Simulation summary

[WC] LaZn3PbSi (P63/mmc) (remark: doubtful: it includes the strain energy of another functional's geometry): excess enthalpy over a mechanical mixture of P6/mmm LaZn3Si2 and P6/mmm LaZn3Pb2 = 72.05 meV atom⁻¹